1. a-InGaZnO₄ model prepared by cooling at 3 K/ps, Ga atom (bonded to 4 O at 1.83 to 1.87 Å), non-defective cell, melt-quench realization 4: HSE06 on r2SCAN geometries (remark: such values missed their lab check; a learned potential made the glass) ⁷¹Ga quadrupolar coupling constant C_Q 8.0 MHz